W2TeS3 [R3m]
functional: DD-r2SCANH with spin-orbit coupling
calculated electronic band gap: 1.38 eV

gadolinium lutetium oxide GdLu3O6 [Ibca]
functional: Boltzmann equation in r2SCAN
off-diagonal share of the lattice thermal conductivity at room temperature from r2SCAN Boltzmann transport: 5.15 %
mean relative phonon linewidth at room temperature (BTE, r2SCAN): 1.43 %

beryllium vanadium nitride Be2VN3 [Cc]
functional: r2SCAN
enthalpy of formation: -1.07 eV/atom

Ag4AsPS6 [Cm]
functional: r2SCAN
enthalpy of formation: -0.21 eV/atom

ZnTe [F-43m]
functional: r2SCAN+rVV10
ρ_calc: 5.70 g/cm³
crystal binding energy relative to isolated atoms: 2.63 eV/atom
experiment: density = 5.636 g/cm³ (cubic, single crystal, 298 K), cohesive energy = 2.4 eV per atom

ZnSi3P2 [I-4m2], temperature: 300
functional: HSE06
κL along the highest-κL direction (BTE, HSE06, 300 K): 45.55 W m-1 K-1
isotopically pure mean κL at room temperature (HSE06, BTE): 41.69 W m-1 K-1
relative weight of the four-phonon channel in the scattering of phonons that carry heat, from HSE06-based Boltzmann transport at room temperature: 6.4 %
Λ at κ_cum/κL = 0.5 (HSE06 phonon BTE, 300 K): 420.6 nm
aa component of the lattice thermal conductivity tensor at room temperature (phonon Boltzmann equation, DFT-HSE06): 45.55 W m-1 K-1
HSE06-BTE κl ∥ b at room temperature: 45.55 W m-1 K-1

MgSb2Te2Se2 [R-3m], temperature: 300, bands: hse06, carriers: electrons, doping: 19
functional: strained cells' levels (r2SCAN, without spin-orbit coupling)
conduction-band deformation potential: 4.0 eV

scandium aluminate [C2/m], temperature: 300, grain: 1
functional: r2SCAN
c-axis κ_lat at room temperature from first-principles Boltzmann transport (r²SCAN): 23.93 W m-1 K-1

sodium indium molybdenum selenide Na2In2Mo9Se11 [C2/c], temperature: 300, mass of: In, mass: 204.4
functional: Boltzmann equation in r2SCAN, with In's mass set to 204.4
average phonon linewidth-to-frequency ratio at room temperature from the r2SCAN Boltzmann transport equation with the mass of one element modified: 3.40 %
coherence fraction κC/(κP + κC) at room temperature from r2SCAN BTE calculations with one element's mass modified: 48.46 %
Γ_4ph/Γ_total of heat-carrying phonons at room temperature (r2SCAN, BTE, mass of one element changed): 23.9 %
phonon MFP at 50% κL accumulation at room temperature from the r2SCAN BTE with the atomic mass of one element modified: 6.9 nm

PdSiSe [Pca2_1]
functional: r2SCAN+rVV10
V/N: 17.7 Å³/atom

Hf5Se8 [C2/m]
functional: r2SCAN+rVV10, with independent particles
imaginary refractive index k of the film at 193 nm: 1.78
film RI at 193 nm: 2.50
absorber thickness for OD = 3 at λ = 193 nm: 58 nm

GdYAl2O6 [Pmn21], temperature: 300, mass of: Y, mass: 157.2
functional: Boltzmann equation in r2SCAN, with Y's mass set to 157.2
remark: without scattering by spins
κl,b (300 K, BTE, r2SCAN, mass substitution on one element): 8.46 W m-1 K-1
κL along c at room temperature (r2SCAN BTE, mass of one atomic species changed): 10.80 W m-1 K-1

RbLiMg5Zn2Te8 [Cm]
functional: HSEsol
calculated minimum direct band gap: 2.64 eV
calculated band-gap energy (incl. SOC): 2.38 eV
ρ_calc: 3.54 g/cm³
ΔE vs. competing phases: 72 meV per atom

Sc4NbOs4Rh [P4/m]
functional: r2SCAN, for the best-conducting or the mean polarisation
remark: above a zero of ε1 at 1.40 eV that is too damped to count
lowest plasmon energy (best-conducting or mean polarization): 13.10 eV

rubidium lead titanium oxide Rb4PbTiO6 [C2/m]
functional: r2SCAN+U
B0: 49 GPa

Cu3AsS3 [R3c]
functional: HSE06
calculated minimum direct band gap: 2.49 eV
experiment: Cu3AsS3 (I-43m): band gap = 1.0 eV (approximate)

monoclinic tungsten dioxide (011)
functional: r2SCAN
WF: 3.33 eV
experiment: WO2 (P21/c): work function = 4.95 eV

NO2B2F7 [C2/c], element: O
functional: the Bethe-Salpeter equation for an X-ray absorption spectrum (on r2SCAN's bands)
O K-edge XANES first-peak cross section (BSE): 7.75 Mb

LaMoBO6 [P21]
functional: r2SCAN
mean free path above which phonons carry half of the heat at room temperature (Boltzmann transport, r²SCAN): 3.9 nm
average LTC at room temperature excluding isotope scattering, from r2SCAN Boltzmann transport calculations: 2.03 W m-1 K-1
4ph scattering rate Γ_4ph normalised by the total rate for heat-carrying modes at room temperature (BTE with r2SCAN force constants): 10.6 %

titanium triselenide [P2_1/m]
functional: r2SCAN+rVV10
enthalpy of formation: -0.97 eV/atom

magnesium ditelluride (001) [Pnnm]
functional: r2SCAN
surface energy σ: 0.33 J m⁻²

copper scandium sulfide CuScS2 [P3m1]
functional: r2SCAN
magnetization M: 0.00 μB per atom

lead scandium telluride PbSc2Te4 [Pnma], (102) surface
functional: r2SCAN
surface energy σ: 0.42 J m⁻²

Ca2Cu3Zn8Al6 intermetallic [P-1], (010) surface
functional: r2SCAN
surface energy σ: 1.14 J m⁻²